DFT results

We ran vdW-DF-cx on BaGaNbO5 [C2/c, monoclinic] (remark: doubtful: it includes the strain energy of another functional's geometry) and found that its formation energy from the elements is -2.74 eV atom⁻¹.

When ordered Sn0.25Ge0.5Si0.25O2 [C2/m, monoclinic] is calculated with PET-OMAD-S (machine-learned potential), the incompressibility is 225 GPa.

We ran PBEsol on RuTa3 [Fm-3m, cubic] and found that its N(E) within ~0.2 eV of EF is 0.579 states/eV per atom, its average Fermi velocity is 5.263 10⁵ m/s, its Hill shear modulus is 93.69 GPa, its modulus of elasticity (Hill average) is 249.3 GPa, its second-order elastic constant C11 is 395.1 GPa and its second-order elastic constant C12 is 170.0 GPa.

When moissanite-6H (silicon carbide) (biaxially strained by +0.5% in the (10-10) plane) is calculated with HSE06, the theoretical energy band gap is 2.87 eV. When unstrained SiC (6H, P63mc) is measured, the band gap is 3.02 eV.